Simulation summary

compound	case	theory	remark	0/-2 trap level above the valence band edge of 4H-SiC [eV]
V_C near the interface of SiO2 on the 4H polytype of SiC, (11-20) face	0.8 Å deep in the 4H-SiC at interface 2, bonded to 1 O atoms and 3 Si atoms	HISS	one site in one model; one charge is only metastable; the defect moves or rebonds away from this site; includes a wider rearrangement of the stack; the same calculation in HSE06 missed its lab check	4.26